{"formula": "BiGaPd₅", "sg": "P4/mmm, No. 123", "xc": "r2SCAN meta-GGA", "C11 [GPa]": 178, "C12 [GPa]": 114, "C13 [GPa]": 122, "C33 [GPa]": 191, "C44 [GPa]": 67.5, "C66 [GPa]": 62.7}
{"formula": "AlHf₄P", "sg": "I422, No. 97", "xc": "r2SCAN meta-GGA", "C11 [GPa]": 239, "C12 [GPa]": 88.4, "C13 [GPa]": 81.4, "C33 [GPa]": 270, "C44 [GPa]": 109, "C66 [GPa]": 91.7}
{"formula": "Ag₄F₅Pd", "sg": "I4/m, No. 87", "xc": "r2SCAN meta-GGA", "C11 [GPa]": 72.1, "C12 [GPa]": 46.8, "C13 [GPa]": 77.2, "C33 [GPa]": 150, "C44 [GPa]": 20.6, "C66 [GPa]": 16.1}
{"formula": "gadolinium tetraboride", "sg": "P4/mbm, No. 127", "xc": "r2SCAN meta-GGA", "C11 [GPa]": 455, "C12 [GPa]": 71.9, "C13 [GPa]": 33.9, "C33 [GPa]": 448, "C44 [GPa]": 123, "C66 [GPa]": 144}